1. Al4Ni3O12Y (Im-3, #204): HSE06 hybrid DFT calculated lowest direct bandgap 3.31 eV